Computed values

We ran LAK with a full core hole on r2SCAN geometries on an O atom (neighbours Ga at 1.81 Å (which has 4 O), Ga at 1.84 Å (4 O), Ga at 2.04 Å (3 O); 2.94 Å from the defect) at an O vacancy (charge 0; the missing O was bonded to 4 Ga; nearest metals Ga at 1.5 Å, Ga at 2.0 Å, Ga at 2.3 Å, Ga at 2.4 Å and Ga at 3.3 Å) in a-InGaO (In:Ga = 1:5) (1 eV smearing, energy calibration from the experimental ZnO peak position) (remark: such values missed their lab check; a learned potential made the glass) and found that its leading-edge position of the O K-edge XAS at σ_abs = 0.25 Mb is 532.14 eV, its E_centroid (O K-edge XAS, 528–548 eV) is 538.64 eV, its location of the 1st of 2 maxima in the O K-edge absorption cross-section is 535.3 eV and its photon energy of O K-edge absorption peak 2 of 2 is 546.4 eV.

We ran r2SCAN+rVV10 on an individual Zr atom on the (100) surface of Ag and found that its shortest distance to an Ag atom at the most stable adsorption site is 2.77 Å, its adsorption height at the most stable site, measured from the clean surface's topmost atom is 1.75 Å, its Bader charge at the preferred adsorption site is 1.07 e and its absolute value of the Hirshfeld-projected spin moment on the adatom, most stable site is 1.62 Bohr magnetons.

When an O atom (neighbours Ga at 1.89 Å (which has 5 O), Zn at 2.07 Å (3 O), Zn at 2.07 Å (4 O), Zn at 2.12 Å (5 O), Zn at 2.32 Å (4 O); 3.16 Å from the defect) at an O vacancy (charge 0; the missing O was bonded to 1 Ga and 3 Zn; nearest metals Zn at 1.2 Å, Ga at 1.9 Å, Zn at 2.3 Å, Zn at 2.6 Å and Zn at 3.6 Å) in a-In–Ga–Zn–O with cation ratio In:Ga:Zn = 2:1:2 is calculated with HSE06 on r2SCAN geometries (remark: such values missed their lab check; a learned potential made the glass), the C_Q(¹⁷O) is -3.03 MHz and the ηQ is 0.68.

When Hf at an Ni site in a-Ni55W45 (avg. over sites) is calculated with r2SCAN (remark: not checked against measurements; a learned potential made the glass), the substitutional formation energy referenced to bulk Hf and bulk Ni is 0.29 eV.

When Pd on Ge's site in diamond-cubic Ge (Fd-3m) (net spin 1 μB at charge +1 and 0 μB at charge 0) is calculated with DD-r2SCAN (remark: the spin is unsure; such barriers missed their lab check, and real ones can be far lower), the classical hole capture barrier at charge 0 from the configuration coordinate diagram is 0.00 eV and the Marcus barrier for hole capture in charge state 0 is 0.00 eV.

When crystalline InGaZnO4 (R3m) at a substitutional B doping level of 1.4×10²¹/cm³ (Zn-site fraction 11.1%) (Ga and Zn ordered into separate layers, periodic C1h impurity centers in the neutral charge state, lattice vectors from r2SCAN before doping, SOC off) is calculated with r2SCAN (remark: not checked against measurements; another form is close in energy, and other methods may prefer it), the EF − EC is 1.321 eV.

When S on N's site next to interstitial H in BN (F-43m) (charge 0, atom: S with 4 B at 1.77 to 2.00 Å, part of the defect) is calculated with HSE06 ΔSCF on r2SCAN geometries (remark: such values missed their lab check, which had only other elements), the S 2p core-level shift with respect to S_N in the +1 charge state is -1.72 eV.

We ran harmonic transition-state theory on optB88-vdW//rev-vdW-DF2 on the reaction chd* → cyclo[CH2CHCHCHCHCH]* + H* on Rh(111) precovered with 3.0 PF3 per nm² (1.01 nm² cell, chd: 1,3-cyclohexadiene) (remark: the same calculation in rev-vdW-DF2 missed its lab check on clean surfaces' barriers; the saddle is mainly another motion than the bond's breaking; may be too fast, as any rise to the separated fragments isn't counted) and found that its log10 of the forward rate coefficient in s⁻¹ at 200 °C is 9.3, its log10 of the forward rate coefficient in s⁻¹ at 300 °C is 10.0 and its log10 of the forward rate coefficient in s⁻¹ at 400 °C is 10.5.

When the 11 O atoms (those within 4 Å of the defect) at interstitial H (charge -1; as H on metal; nearest metals Zn at 1.6 Å, In at 1.8 Å, Zn at 2.4 Å, Zn at 2.9 Å and Zn at 3.1 Å) in a-InZnO (In:Zn = 1:2) is calculated with r2SCAN (remark: not checked against measurements; a learned potential made the glass; usually not the lowest form at this charge; without the cell's charged background, about 0.2 eV higher per unit of positive charge), the initial-state contribution to the mean oxygen 1s binding-energy shift from the same atoms in the absence of the defect is -0.18 eV.

When an O atom (bonded to 1 In, 1 Ga and 1 Zn; 2.78 Å from the defect) at an O vacancy holding one H (charge -1; as H on metal; the missing O was bonded to 1 In and 2 Ga; nearest metals In at 1.8 Å, Ga at 1.8 Å, Ga at 2.4 Å, Ga at 3.2 Å and Ga at 3.3 Å) in amorphous In-Ga-Zn oxide (In:Ga:Zn = 1:4:1) is calculated with r2SCAN (remark: such values missed their lab check; a learned potential made the glass; metals trap two of the electrons, and in HSE06 such forms are almost never as stable as charge +1), the C_Q(¹⁷O) is 5.72 MHz and the ηQ is 0.54.

When an O atom (bonded to 2 In and 1 Zn; 2.86 Å from the defect) at an O vacancy holding one H (charge -1; as H on metal; the missing O was bonded to 3 In; nearest metals In at 1.8 Å, In at 2.3 Å, In at 2.5 Å, Zn at 2.9 Å and Ga at 3.0 Å) in a-In–Ga–Zn–O with cation ratio In:Ga:Zn = 2:3:1 is calculated with HSE06 on r2SCAN geometries (remark: such values missed their lab check; a learned potential made the glass; metals trap two of the electrons, and in HSE06 such forms are almost never as stable as charge +1), the C_Q(¹⁷O) is 6.42 MHz.

We ran PW6B95-D3(BJ)//ωB97X-D3(BJ) on the gas-phase ligand exchange PtH(MeCp)(CH3)2 + BH3 → PtH2(MeCp)(CH3) + BH2CH3 (remark: not checked against measurements; a lower saddle may exist) and found that its ΔH‡(298 K) relative to separated reactants on the singlet surface is 58.4 kJ/mol.

When the reaction SiHCl3* → SiHCl2* + Cl* on Si-terminated Mo3Si(110) precovered with 3.7 N(CH3)2 per nm² (1.35 nm² cell) is calculated with rev-vdW-DF2 (remark: this method missed its lab check on clean surfaces' barriers; the layer rearranges into a higher form than its reference, and a lower one may exist; the barrier may be too high, as the path starts above the reactants' lowest state; the search may have missed a lower arrangement of the layer; a lower path may have been missed; DFT didn't follow the whole path), the reverse barrier referenced to the products adsorbed separately is 2.10 eV.

We ran HSE06-D3(BJ)//r2SCAN+rVV10 on the reaction Si-H* + GeBr4 → Si-GeBr3* + HBr (ligand exchange on a hydrogen-ended surface) on H-saturated Si(100)-2×1 (two H per dimer, one on each Si) (simulation box cross-sectional area: 1.18 nm2) (remark: its k-points omit Γ, so the gap may be too wide) and found that its theoretical thin-slab band gap with surface states for the starting surface is 2.12 eV, its energy of the slab's highest occupied state with respect to vacuum prior to reaction is -5.50 eV, its position of the initial slab's lowest empty electronic state relative to E_vac is -3.38 eV, its theoretical thin-slab band gap including surface states at the transition state is 1.44 eV, its theoretical energy gap of the reacted thin slab including surface states once any gaseous product has left is 2.10 eV and its post-reaction HOMO level of the slab relative to E_vac (any gaseous by-product removed) is -6.08 eV.

When P trapped at a vacancy of Al in Ti2AlC (P63/mmc) (P next to 6 Ti and 6 Al) is calculated with r2SCAN, the QTAIM atomic charge q(P) is -1.58 e and the V_Bader(P) is 25.9 Å^3.

We ran r2SCAN on Pca2₁ Hf0.5Zr0.5O2 with 6.25% Mg on cation sites, compensated by vacancies on 3.12% of O sites (film orientation (001), biaxial strain -2%, one Hf15Zr15Mg2O62 SQS, switching path: uniform, via tetragonal) (remark: the same calculation in r2SCAN+rVV10 missed its lab check; real films switch at far lower fields) and found that its theoretical intrinsic coercivity from the steepest slope of the polarization-reversal path, forward is 8.5 MV/cm and its intrinsic Ec from the steepest slope of the path (backward) is 7.8 MV/cm.

When Zr on Al's site next to interstitial N in wurtzite AlN (P63mc) (charge +1, spin 1/2, about C1 symmetry, nucleus: Al with 4 N at 1.79 to 1.86 Å, 1.79 Å from the atom with the most spin) is calculated with DD-PBE0 on HSE06 geometries, the ²⁷Al quadrupolar coupling constant is 5.73 MHz and the net unpaired spin inside the atomic Voronoi polyhedron is 0.005 electrons.

We ran rev-vdW-DF2//r2SCAN+rVV10 on the reaction 1/2 F2(g) → F(surface) on initially bare 4H-SiC(11-20), after adsorbing 22.4 F per nm² (1.07 nm² cell) (remark: r2SCAN+rVV10 missed its lab check on metals; a rebuilt layer, which a real surface needn't reach) and found that its average reaction energy from zero to this coverage is -3.98 eV and its average reaction energy from 18.7 per nm² to this coverage is -3.86 eV.

When interstitial Ag in Pb2ZrTiO6 (R3m) is calculated with DD-RSH-CAM (remark: this charge state isn't settled), the nearest-neighbor Ag-O distance (charge state +6) is 1.97 Å, the nearest-neighbor Ag-O distance (charge state +5) is 1.96 Å, the nearest-neighbor Ag-O distance (charge state +3) is 1.97 Å, the nearest-neighbor Ag-O distance (charge state +2) is 2.13 Å, the nearest-neighbor Ag-O distance (charge state +1) is 2.25 Å and the nearest-neighbor Ag-O distance (charge state -1) is 2.30 Å.

We ran TASK on a Ga vacancy decorated with H near the interface of an Al2SiO5 overlayer on GaN(0001) (at a depth of 3.5 Å in GaN, measured from interface 1 between its Ga face (0001) and Al2SiO5) (remark: one site in one model; the same calculation in HSE06 missed its lab check) and found that its (-1/-2) charge transition level above the VBM of GaN is 1.40 eV.

When Mg migration by the vacancy mechanism in ZrN (Fm-3m) (on Zr's site, paired with a vacancy of Zr) is calculated with RPBE on r2SCAN geometries (remark: the same calculation in r2SCAN missed its lab check), the Q at fixed vacancy concentration is 3.81 eV.

We ran rev-vdW-DF2 on the band of the C-O stretch of CO bonded to Mo (the 2nd highest in wavenumber of 3 such; one mode per cell) at the reacting site after the step Mo(CO)6 → Mo(CO)5* + CO* on bare W(110) (1.1 nm² cell) (remark: not checked against measurements; the product may have lower forms) and found that its absolute IR intensity A per cell (E-field perpendicular to the surface) is 0.3 km/mol.

When diffusion of interstitial Ga in NbB2 (P6/mmm, hexagonal) is calculated with optB86b-vdW on r2SCAN geometries (remark: not checked against measurements), the barrier to long-range 3D migration is 3.71 eV, the highest saddle-point energy along the Ga diffusion path relative to bulk Ga is 11.87 eV, the energy of the true interstitial relative to the lowest-energy configuration, in which it occupies a host site is 3.45 eV and the interstitial migration energy Em along a path that never takes a substitutional site is 0.26 eV.

When Sc on Ga's site next to interstitial Be in wurtzite GaN (P63mc) (charge +2, Cs symmetry, local vibrational mode: the highest of 7, mainly a stretch of N-Be) is calculated with HSE06 at r2SCAN's lattice, the ν_harm is 922 cm-1.